{"formula": "NiPd4In", "sg": "Cmmm", "xc": "PBEsol", "E_form [eV/atom]": -0.24}
{"formula": "MnV₃Zn₂O₈", "sg": "R3̄m", "xc": "PBEsol+DMFT", "largest paramagnetic-state d-shell local moment at long times [μB]": 4.578, "max. d-shell μ_inst [μB]": 4.628}
{"formula": "K₂TeCl₄I₂", "sg": "I4/mmm", "xc": "vdW-DF3-opt2", "E_form [eV/atom]": -1.29}
{"formula": "WV₂Si₆", "sg": "C222", "case": "uniaxial strain ε = -2% along [001]", "xc": "PBEsol+DMFT", "largest paramagnetic-state d-shell local moment at long times [μB]": 0.214, "max. d-shell μ_inst [μB]": 1.824, "quasiparticle mass enhancement": 1.182}
{"formula": "CaBa₂Se₃", "sg": "P3̄m1", "xc": "r²SCAN", "E_form [eV/atom]": -2.33}
{"formula": "TiCrSb", "sg": "Pnma", "xc": "PBEsol", "calculated band gap [eV]": 0.00}
{"formula": "Ga₄InN₂As₃", "sg": "Imm2", "xc": "r²SCAN", "calculated density [g/cm³]": 5.831, "⟨d_NN⟩ [Å]": 2.248, "lattice parameter a [Å]": 3.756, "unit-cell parameter b [Å]": 3.804, "unit-cell parameter c [Å]": 25.77, "average distance from the N site to its 4 nearest neighbors [Å]": 2.114}
{"formula": "Ni₂Ti₃Si₃Ge", "sg": "Cm", "xc": "r²SCAN", "avg. 1NN shell distance (Ti site) [Å]": 2.790}
{"formula": "Mo3Co2NiSi3", "sg": "P3m1", "xc": "PET-OMat-S (machine-learned potential)", "C44 [GPa]": 57.85, "Poisson's ratio from the Hill-averaged bulk and shear moduli": 0.396, "longitudinal wave velocity of the polycrystalline aggregate [km/s]": 5.750, "transverse sound velocity v_t of the polycrystalline aggregate [km/s]": 2.390, "Debye characteristic temperature from elastic data [K]": 330.9}
{"formula": "H₃PS₄", "sg": "Cm", "xc": "r2SCANh", "calculated E_g^dir [eV]": 3.939}
{"formula": "C₄H₁₁NO₂Te", "sg": "Pmn2₁", "xc": "evGW@r2SCAN", "calculated band gap [eV]": 6.46}
{"formula": "Ir₂Cr", "sg": "I4/mmm", "case": "cell parameters taken from CrPt₂", "xc": "rSCAN", "density of states within about 0.4 eV of the Fermi energy [states/eV per atom]": 0.900, "highest spin magnetic moment among all atomic sites [μB]": 2.852}
{"formula": "SnIrTiLi", "sg": "F4̄3m", "xc": "DD-r2SCANH", "calculated band gap [eV]": 1.52}
{"formula": "TaTi2S2Se4", "sg": "P3m1", "xc": "r²SCAN", "density of states within about 0.2 eV of the Fermi energy [states/eV per atom]": 0.329}
{"formula": "RuNbLiSi", "sg": "F4̄3m", "xc": "GW (G0W0@r2SCAN)", "calculated E_g^dir [eV]": 1.837}
{"formula": "C₆H₈As₂O₄", "sg": "P2₁/c", "xc": "r2SCAN+D3(BJ)", "calculated density [g/cm³]": 2.265, "⟨d_NN⟩ [Å]": 1.160, "lattice parameter a [Å]": 3.192, "unit-cell parameter b [Å]": 8.071, "unit-cell parameter c [Å]": 16.73, "angle between the a and c axes of the conventional cell [degrees]": 91.15}
{"formula": "SrB₂PbO₆", "sg": "R3̄", "xc": "PBEsol", "electron effective mass m* [mₑ]": 0.81}
{"formula": "Ni₂TaB₄", "sg": "Immm", "case": "1.5 GPa", "xc": "r2SCAN+rVV10", "density of states within about 0.2 eV of the Fermi energy [states/eV per atom]": 0.366}
{"formula": "YGeTaO₆", "sg": "P312", "case": "(0001) biaxial strain, ε = -1%", "xc": "r²SCAN", "volume per atom [Å³ per atom]": 12.1}
{"formula": "PtMn₃", "sg": "P4̄m2", "case": "(100) biaxial strain, ε = +1.5%", "xc": "PBEsol+SOC", "net magnetic moment μ [μB/atom]": 0.00}
{"formula": "Ca2SF2", "sg": "P-3m1", "xc": "LDA", "bulk modulus B_0 [GPa]": 82}
{"formula": "Sb2Ga2Se3Te3", "sg": "P2/m", "case": "+3.6% shear strain between [010] and [100]", "xc": "r2SCAN+D3(BJ)", "density of states within about 0.2 eV of the Fermi energy [states/eV per atom]": 0.329, "strain-induced change in total energy [meV/atom]": 3.218, "shear stress σ_s [GPa]": 1.034}
{"formula": "wurtzite-derived Mg₂PN₃", "case": "(100) in-plane biaxial strain of +2.4%, no out-of-plane cell relaxation", "xc": "r²SCAN", "orientationally averaged effective hole mass (harmonic average) [mₑ]": 1.196, "strain-induced change in total energy [meV/atom]": 13.26, "average in-plane stress (tensile positive) [GPa]": 8.271}
{"formula": "CoCuRbTe₂", "sg": "I4̄m2", "xc": "TPSS", "density of states within about 0.2 eV of the Fermi energy [states/eV per atom]": 0.498, "degree of spin polarisation around E_F [%]": -24.76, "highest spin magnetic moment among all atomic sites [μB]": 2.022}
{"formula": "Ti₂MoNbO₈", "sg": "C222", "xc": "HSE06", "net magnetic moment μ [μB/atom]": 0.25}
{"formula": "Pd₃SmB", "sg": "Pm3̄m", "xc": "r²SCAN", "calculated band gap [eV]": 0.00}
{"formula": "Pb2TiSnO6", "sg": "P4/mmm", "xc": "r²SCAN", "calculated band gap [eV]": 2.20}
{"formula": "SnCu₂SeS₂", "sg": "Cc", "xc": "r²SCAN", "softest optical mode frequency at q = 0 (negative if unstable) [cm-1]": 52.84}
{"formula": "Fe₃MnGe₄", "sg": "R3", "xc": "PBEsol", "net magnetic moment μ [μB/atom]": 0.63}
{"formula": "NbTaZr", "sg": "P3m1", "case": "(0001) in-plane biaxial strain of -3.6%, no out-of-plane cell relaxation", "xc": "PBEsol", "R(589 nm) [%]": 66.15, "optical constant n at 589 nm": 2.046, "optical constant k at λ = 589 nm": 3.860, "optical constant n at 193 nm": 1.146, "optical constant k at λ = 193 nm": 3.060}
{"formula": "AlFeNaH₆", "sg": "P312", "case": "(0001) biaxial strain, ε = -1.5%", "xc": "GLLB-SC", "remark": "doubtful", "orientationally averaged effective hole mass (harmonic average) [mₑ]": 7.172}
{"formula": "Pt₃Fe₂Mn₅", "sg": "P4/mmm", "case": "cell parameters taken from Mn₅Fe₂Ni₃", "xc": "OFR2", "density of states within about 0.2 eV of the Fermi energy [states/eV per atom]": 0.864, "degree of spin polarisation around E_F [%]": 8.94, "highest spin magnetic moment among all atomic sites [μB]": 3.631}